Computed values

At the transition-state theory on optB88-vdW//r²SCAN+rVV10 level, the reaction [C3H4F3S]* + Hf(NMe2)4 → NMe2* + [C3H4F3S]Hf(NMe2)3 (Hf(NMe2)4 = tetrakis(dimethylamido)hafnium) at a full inhibitor layer of CF3C2H4SH (bound by CF3C2H4SH → C3H4SF3* + ½ H2; 6.1 per nm²), less one molecule per cell, on W(110) (clean surface) (supercell area 1.48 nm², p_gas = 10 Pa) (remark: not checked against measurements; an inhibitor lifts off the surface, over an unknown barrier; from a constrained structure, not a true saddle; the final products' energy is unknown; the reference layer relaxed to a lower form; with estimated vibrations) shows a log10(r_net / s⁻¹) per site at 150 °C, competing reactions neglected of -79.5, a log10(r_net / s⁻¹) per site at 250 °C, competing reactions neglected of -65.6 and a log10(r_net / s⁻¹) per site at 350 °C, competing reactions neglected of -56.1. According to transition-state theory on optB88-vdW//r²SCAN+rVV10, the reaction [C6H5N]H* + Si2Cl6 → [C6H5N]Si(SiCl3)Cl2* + HCl at a full inhibitor layer of aniline (bound by aniline → C6H6N* + ½ H2; 4.5 per nm²), less one molecule per cell, on pristine (100) surface of TiN (supercell area 1.78 nm², p_gas = 10 Pa) (remark: not checked against measurements; from a constrained structure, not a true saddle; with estimated vibrations) has a log10(r_net / s⁻¹) per site at 250 °C, competing reactions neglected of -9.1, a log10(r_net / s⁻¹) per site at 400 °C, competing reactions neglected of -7.4 and a log10(r_net / s⁻¹) per site at 550 °C, competing reactions neglected of -6.2. According to transition-state theory on optB88-vdW//r²SCAN+rVV10, the reaction O-H* + MoO2Cl2 → O-MoO2Cl* + HCl at a full inhibitor layer of trimethoxy(propyl)silane (bound by Si(nPr)(OMe)3 + H* → SiC5H13O2* + CH4O; 2.0 per nm²), less one molecule per cell, on a-WO3 surface (4.1 OH nm⁻²) representing the native oxide of tungsten (supercell area 1.46 nm², p_gas = 10 Pa) (remark: not checked against measurements; from a constrained structure, not a true saddle; one patch of a glass that a learned potential made; the separated products may be too high; with estimated vibrations) has a log10(r_net / s⁻¹) per site at 250 °C, competing reactions neglected of 3.7, a log10(r_net / s⁻¹) per site at 400 °C, competing reactions neglected of 2.8 and a log10(r_net / s⁻¹) per site at 550 °C, competing reactions neglected of 2.2. According to transition-state theory on r²SCAN+rVV10, the reaction RuO4 → RuO3* + O* at a full inhibitor layer of 1-octanethiol (bound by OctSH → C8H17S* + ½ H2; 5.7 per nm²) on Ru(0001) (clean surface) (supercell area 1.57 nm², p_gas = 10 Pa) (remark: not checked against measurements; from a constrained structure, not a true saddle; other bonds change too; the adsorbed precursor is ionized, so this holds only at about one per cell; the inhibitors move aside, over an unknown barrier; the rate leaves out the wait in a deeper state, so may be far too fast; the top may be a constrained point on the way into the layer; with estimated vibrations) has a log10(r_net / s⁻¹) per site at 150 °C, competing reactions neglected of 1.3, a log10(r_net / s⁻¹) per site at 250 °C, competing reactions neglected of 1.2 and a log10(r_net / s⁻¹) per site at 350 °C, competing reactions neglected of 1.1. According to transition-state theory on optB88-vdW//r²SCAN+rVV10, the reaction OH* + OctSH → C8H17S* + H2O (OctSH = 1-octanethiol) on OH-terminated amorphous HfO2 (6.7 OH nm⁻²) (supercell area 2.39 nm², p_gas = 10 Pa) (remark: r2SCAN+rVV10 missed its lab check on sticking probabilities; a lower path may exist; one patch of a glass that a learned potential made) has a log10(r_net / s⁻¹) per site at 150 °C, competing reactions neglected of 0.6, a log10(r_net / s⁻¹) per site at 250 °C, competing reactions neglected of 3.2, a log10(r_net / s⁻¹) per site at 350 °C, competing reactions neglected of 3.0 and a log10(r_net / s⁻¹) per site at 450 °C, competing reactions neglected of 2.6. According to transition-state theory on rev-vdW-DF2//r²SCAN+rVV10, the reaction [C2F3O2]* + Ru(tmm)(CO)3 → [C2F3O2]Ru(tmm)(CO)2* + CO (Ru(tmm)(CO)3 = tricarbonyl(trimethylenemethane)ruthenium) at a full inhibitor layer of CF3COOH (bound by CF3COOH → C2O2F3* + ½ H2; 6.1 per nm²) on Cu(111) (clean surface) (supercell area 1.48 nm², p_gas = 10 Pa) (remark: not checked against measurements; a higher saddle may lie on the way; a spectator ligand has slipped on or left its metal; with estimated vibrations) has a log10(r_net / s⁻¹) per site at 150 °C, competing reactions neglected of -32.1, a log10(r_net / s⁻¹) per site at 250 °C, competing reactions neglected of -26.2 and a log10(r_net / s⁻¹) per site at 350 °C, competing reactions neglected of -22.1. At the transition-state theory on optB88-vdW//r²SCAN+rVV10 level, the reaction RuCp2 → Ru(C5H5)* + C5H5* (opening one of the surface's Si-O bonds; RuCp2 = bis(cyclopentadienyl)ruthenium) on dehydrated surface of amorphous SiO2 bearing strained, exposed Si centers and 1.4 free OH groups per square nanometer (supercell area 1.45 nm², p_gas = 10 Pa) (remark: r2SCAN+rVV10 missed its lab check on sticking probabilities; an unconfirmed saddle; one patch of a glass that a learned potential made; the product can fall back, so it assumes a further step that takes 1 s; the slab has a lower form; with estimated vibrations) shows a log10(r_net / s⁻¹) per site at 150 °C, competing reactions neglected of -10.1, a log10(r_net / s⁻¹) per site at 250 °C, competing reactions neglected of -10.5, a log10(r_net / s⁻¹) per site at 350 °C, competing reactions neglected of -10.7 and a log10(r_net / s⁻¹) per site at 450 °C, competing reactions neglected of -10.8. According to transition-state theory on r²SCAN+rVV10, the reaction Mo(CO)6 → Mo(CO)5* + CO at a full inhibitor layer of octylphosphonic acid (bound by OctPO3H2 + NH2* → PC8H18O3* + NH3; 4.3 per nm²), less one molecule per cell, on non-crystalline Si3N4 with 4.3 surface NH2 and 4.3 surface NH per square nanometer (supercell area 1.16 nm², p_gas = 10 Pa) (remark: not checked against measurements; a structure isn't fully relaxed; from a constrained structure, not a true saddle; its edge-sharing tetrahedra may be unusually reactive; one patch of a glass that a learned potential made; the final products' energy is unknown; the reference layer relaxed to a lower form; the slab has a lower form; with estimated vibrations) has a log10(r_net / s⁻¹) per site at 150 °C, competing reactions neglected of -63.4, a log10(r_net / s⁻¹) per site at 250 °C, competing reactions neglected of -51.4 and a log10(r_net / s⁻¹) per site at 350 °C, competing reactions neglected of -43.1. According to transition-state theory on optB88-vdW//r²SCAN+rVV10, the reaction Si-H* + Mo(NtBu)2(NMe2)2 → Si-NMe2* + MoH(NtBu)2(NMe2) (Mo(NtBu)2(NMe2)2 = bis(tert-butylimido)bis(dimethylamido)molybdenum) on Si(100)-2×1:H, with a single H on every dimer atom (supercell area 2.36 nm², p_gas = 10 Pa) (remark: r2SCAN+rVV10 missed its lab check on sticking probabilities; a lower path may exist; with estimated vibrations) has a log10(r_net / s⁻¹) per site at 150 °C, competing reactions neglected of -3.4, a log10(r_net / s⁻¹) per site at 250 °C, competing reactions neglected of -3.2, a log10(r_net / s⁻¹) per site at 350 °C, competing reactions neglected of -3.1 and a log10(r_net / s⁻¹) per site at 450 °C, competing reactions neglected of -2.9. According to transition-state theory on rev-vdW-DF2//r²SCAN+rVV10, the reaction MoO2Br2 → MoO2Br* + Br* on clean c-TaN(100), distorted (supercell area 1.54 nm², p_gas = 10 Pa) (remark: this method missed its lab check on sticking probabilities; a structure isn't fully relaxed; its electronic state is in doubt; other bonds change too; the ideal slab's distortion is peculiar to this cell; the product can fall back, so it assumes a further step that takes 1 s) has a log10(r_net / s⁻¹) per site at 150 °C, competing reactions neglected of -3.7, a log10(r_net / s⁻¹) per site at 250 °C, competing reactions neglected of -2.8, a log10(r_net / s⁻¹) per site at 350 °C, competing reactions neglected of -2.3 and a log10(r_net / s⁻¹) per site at 450 °C, competing reactions neglected of -1.9. According to transition-state theory on optB88-vdW//r²SCAN+rVV10, the reaction HfCl4 → HfCl3* + Cl* at a full inhibitor layer of pyridine (bound by pyridine → C5H4N* + ½ H2; 4.2 per nm²), less one molecule per cell, on Pt(111) (clean surface) (supercell area 1.67 nm², p_gas = 10 Pa) (remark: not checked against measurements; from a constrained structure, not a true saddle; the inhibitors move aside, over an unknown barrier; the product can fall back, so it assumes a further step that takes 1 s; the top may be a constrained point on the way into the layer; with estimated vibrations) has a log10(r_net / s⁻¹) per site at 150 °C, competing reactions neglected of 0.2, a log10(r_net / s⁻¹) per site at 250 °C, competing reactions neglected of -2.2 and a log10(r_net / s⁻¹) per site at 350 °C, competing reactions neglected of -3.8. According to transition-state theory on optB88-vdW//r²SCAN+rVV10, the reaction Ru(EtCp)2 → C14H17Ru* + H* (by C-H scission; Ru(EtCp)2 = bis(ethylcyclopentadienyl)ruthenium) at a full inhibitor layer of aniline (bound by aniline → C6H6N* + H*; 2.7 per nm²), less one molecule per cell, on bare NiSi(010) surface, indexed in Pnma with b as the shortest axis (supercell area 1.13 nm², p_gas = 10 Pa) (remark: not checked against measurements; assumes that the H is carried off; crowded by its periodic images; the slab has a lower form; with estimated vibrations) has a log10(r_net / s⁻¹) per site at 150 °C, competing reactions neglected of -2.2, a log10(r_net / s⁻¹) per site at 250 °C, competing reactions neglected of -0.1 and a log10(r_net / s⁻¹) per site at 350 °C, competing reactions neglected of -0.3. According to transition-state theory on r²SCAN+rVV10, the reaction Hf(NMe2)4 → Hf(NMe2)3* + NMe2* (Hf(NMe2)4 = tetrakis(dimethylamido)hafnium) at a full inhibitor layer of aniline (bound by aniline + OH* → C6H6N* + H2O; 4.9 per nm²) on hydroxylated wurtzite ZnO(0001) (5.6 bridging OH/nm²) (supercell area 1.44 nm², p_gas = 10 Pa) (remark: not checked against measurements; from a constrained structure, not a true saddle; the final products' energy is unknown; the polar slab has an unscreened field; with estimated vibrations) has a log10(r_net / s⁻¹) per site at 150 °C, competing reactions neglected of -92.8, a log10(r_net / s⁻¹) per site at 250 °C, competing reactions neglected of -76.5 and a log10(r_net / s⁻¹) per site at 350 °C, competing reactions neglected of -65.4. According to transition-state theory on r²SCAN+rVV10, the reaction C6H9* + H2O → hexyne + OH* at a full inhibitor layer of 3-hexyne (bound by hexyne → C6H9* + ½ H2; 3.4 per nm²) on Co(0001) (clean surface) (supercell area 1.47 nm², p_gas = 10 Pa) (remark: this method missed its lab check on layers' densities and losses; a higher saddle may lie on the way; the loss may only thin the layer) has a log10(r_net / s⁻¹) per site at 150 °C, competing reactions neglected of -5.6, a log10(r_net / s⁻¹) per site at 250 °C, competing reactions neglected of -4.3, a log10(r_net / s⁻¹) per site at 350 °C, competing reactions neglected of -3.4 and a log10(r_net / s⁻¹) per site at 450 °C, competing reactions neglected of -2.8. According to transition-state theory on rev-vdW-DF2//r²SCAN+rVV10, the reaction O-H* + SiCl4 → O-SiCl3* + HCl on OH-terminated amorphous Al2O3 (7.2 OH nm⁻²) (supercell area 1.11 nm², p_gas = 10 Pa) (remark: this method missed its lab check on sticking probabilities; a lower path may exist; an adduct forms first, over the path's highest saddle; includes a surface proton's move; one patch of a glass that a learned potential made; other bonds change too; the slab has a lower form) has a log10(r_net / s⁻¹) per site at 150 °C, competing reactions neglected of 2.8, a log10(r_net / s⁻¹) per site at 250 °C, competing reactions neglected of 2.2, a log10(r_net / s⁻¹) per site at 350 °C, competing reactions neglected of 1.8 and a log10(r_net / s⁻¹) per site at 450 °C, competing reactions neglected of 1.5. At the transition-state theory on r²SCAN+rVV10 level, the reaction O-H* + MoO2Cl2 → O-MoO2Cl* + HCl at a full inhibitor layer of aniline (bound by aniline + OH* → C6H6N* + H2O; 3.6 per nm²), less one molecule per cell, on wurtzite CoO(0001) with 5.7 bridging OH per nm² (a model of cobalt's native oxide) (1.40 nm² cell, gas at 10 Pa) (remark: not checked against measurements; the reference layer relaxed to a lower form; with estimated vibrations) shows a log10(r_net / s⁻¹) per site at 250 °C, competing reactions neglected of -0.3, a log10(r_net / s⁻¹) per site at 400 °C, competing reactions neglected of 2.5 and a log10(r_net / s⁻¹) per site at 550 °C, competing reactions neglected of 3.6.